formula, space group, system, method, result
MgTiN2, Pmc21, (001) surface, r2SCAN meta-GGA, surface energy σ 1.0 J/m^2
Co6GeSi, P-6m2, -, r2SCAN meta-GGA, D_calc 8.64 g cm⁻³; E_hull (compound itself excluded from the hull) 113 meV per atom; atomisation energy per atom 4.65 eV per atom; electronic density of states at the Fermi level N(EF) 0.67 per eV per atom